scheelite-type LuVO₄ in I4₁/a, #88, vanadium-site Cu (Cu_{V}), 1/4 substitution by r2SCAN meta-GGA -> total magnetic moment per cell 2 μB, largest on-site spin moment 0.607 μB
HfGe2SiO8 in Immm by HSE06@PBE -> calculated VBM–CBM gap 4.18 eV
PdW15 in R-3m, far pair by DFT (PBEsol) -> near-Fermi-level density of states (DOS, window half-width ≈ 0.4 eV) 0.589 states/eV per atom
(010) NaGaO₂ surface in Pna2₁, #33, thickness t = 7.2 Å by r2SCAN meta-GGA -> surface formation energy 1.24 J/m2
Ca₄Sb₂N in I4/mmm, #139 by DFT (PBEsol) -> K0 51 GPa
Y₆FeIn₂ in P6̄2m, #189, neutral missing Y atom (V_{Y}) (14-fold site), 27-atom cell, chemical potentials of the pure elements by HSE06 hybrid DFT (remark: doubtful: it includes the strain energy of another functional's geometry) -> defect formation enthalpy ΔHf 1.21 eV
(101̄0) CsVI₃ surface in P6₃/mmc, #194, thickness t = 13.8 Å by PBEsol+U (remark: not the ground state) -> net magnetic moment μ 0.60 μB/atom
MnAlB in C2/m, neutral H interstitial, 36-atom cell, from the pure elements by DFT (PBEsol) -> defect formation enthalpy ΔHf 0.31 eV